[PBEsol on HSE06 geometries] monoclinic ZrO₂, yttrium-fluorine pair (Y_{Zr}–F_{O}), charge -1, spin 1/2, on the O site with 3 Zr at a mean 2.09 Å, about C1 symmetry, nucleus: F with 2 Zr at 2.18 to 2.24 Å, 1 Y at 2.24 Å and 1 O at 2.51 Å, part of the defect, 2.18 Å from the atom with the most spin (remark: in a test radical the isotropic part was over 25% off the all-electron value): a_iso(¹⁹F) = 2.27 MHz, axial component b of the fluorine-19 hyperfine interaction (A∥ = a_iso + 2b) = 6.61 MHz
[r2SCAN on HSE06 geometries] 4H-SiC (P6₃mc, no. 186), germanium-fluorine pair (Ge_{Si}–F_{C}), 4H polytype, charge 0, spin 1/2, on the hexagonal site of Si and the quasi-cubic site of C, about C1 symmetry, nucleus: F with 1 Si at 1.65 Å, part of the defect, 2.27 Å from the atom with the most spin (remark: in a test radical the isotropic part was over 25% off the all-electron value): a_iso(¹⁹F) = 154 MHz, axial component b of the fluorine-19 hyperfine interaction (A∥ = a_iso + 2b) = 14.0 MHz
[PBEsol on HSE06 geometries] periclase (MgO), nitrogen-fluorine pair (N_{O}–F_{O}), charge +1, spin 1/2, about C2 symmetry, nucleus: F with 6 Mg at 2.17 to 2.25 Å, part of the defect, 2.98 Å from the atom with the most spin (remark: in a test radical the isotropic part was over 25% off the all-electron value): a_iso(¹⁹F) = -15.0 MHz, axial component b of the fluorine-19 hyperfine interaction (A∥ = a_iso + 2b) = 0.82 MHz
[DD-PBE0 on HSE06 geometries] rutile (TiO₂), fluorine-aluminum pair (F_{O}–Al_{Ti}), charge +1, spin 1/2, about C1 symmetry, nucleus: F with 1 Al at 1.92 Å and 2 Ti at 2.16 to 2.21 Å, part of the defect, 2.78 Å from the atom with the most spin: a_iso(¹⁹F) = -7.74 MHz, axial component b of the fluorine-19 hyperfine interaction (A∥ = a_iso + 2b) = 1.36 MHz, net unpaired spin inside the atomic Voronoi polyhedron = -0.001 electrons
[DD-PBE0 on HSE06 geometries] orthorhombic HfO₂ (Pca2₁, no. 29), zirconium-fluorine pair (Zr_{Hf}–F_{O}), charge 0, spin 1/2, on the O site with 3 Hf at a mean 2.10 Å, about C1 symmetry, nucleus: F with 1 Zr at 2.21 Å, 2 Hf at 2.24 to 2.26 Å and 1 O at 2.45 Å, part of the defect, 2.21 Å from the atom with the most spin (remark: the electron may be partly the host's own): a_iso(¹⁹F) = -3.46 MHz, axial component b of the fluorine-19 hyperfine interaction (A∥ = a_iso + 2b) = 8.60 MHz, net unpaired spin inside the atomic Voronoi polyhedron = 0.019 electrons
[DD-PBE0 on HSE06 geometries] wurtzite GaN (P6₃mc, no. 186), fluorine-manganese pair (Fᵢ–Mn_{Ga}), charge -1, spin 2, about Cs symmetry, nucleus: F with 1 Mn at 1.82 Å and 2 Ga at 2.04 Å, part of the defect, 1.82 Å from the atom with the most spin: a_iso(¹⁹F) = 5.51 MHz, axial component b of the fluorine-19 hyperfine interaction (A∥ = a_iso + 2b) = -10.2 MHz, net unpaired spin inside the atomic Voronoi polyhedron = 0.011 electrons
[r2SCAN on HSE06 geometries] corundum (Al₂O₃), hafnium-fluorine pair (Hf_{Al}–F_{O}), charge -1, spin 1/2, about C1 symmetry, nucleus: F with 1 Al at 1.76 Å and 1 Hf at 2.11 Å, part of the defect, 2.11 Å from the atom with the most spin (remark: in a test radical the isotropic part was over 25% off the all-electron value): a_iso(¹⁹F) = 118 MHz, axial component b of the fluorine-19 hyperfine interaction (A∥ = a_iso + 2b) = 61.8 MHz
[r2SCAN on HSE06 geometries] beta-Ga₂O₃, vacancy-fluorine pair (v_{Ga}–F_{O}), charge -1, spin 1/2, on the Ga site with 4 O at a mean 1.84 Å and the O site with 3 Ga at a mean 1.91 Å, about Cs symmetry, nucleus: F with 2 Ga at 1.95 to 1.96 Å, part of the defect, 7.44 Å from the atom with the most spin (remark: in a test radical the isotropic part was over 25% off the all-electron value): a_iso(¹⁹F) = 0.60 MHz, axial component b of the fluorine-19 hyperfine interaction (A∥ = a_iso + 2b) = -0.25 MHz
[PBEsol on HSE06 geometries] ordered Hf₀.₅Zr₀.₅O₂ (Pc, no. 7), silicon-fluorine pair (Si_{Hf}–F_{O}), polar orthorhombic phase, Hf and Zr in alternate (001) planes, charge 0, spin 1/2, on the O site with 2 Hf and 1 Zr at a mean 2.11 Å, about C1 symmetry, nucleus: F with 1 Hf at 2.07 Å and 1 Zr at 2.19 Å, part of the defect, 2.64 Å from the atom with the most spin (remark: this charge is never the stable one; in a test radical the isotropic part was over 25% off the all-electron value): a_iso(¹⁹F) = 225 MHz, axial component b of the fluorine-19 hyperfine interaction (A∥ = a_iso + 2b) = 26.7 MHz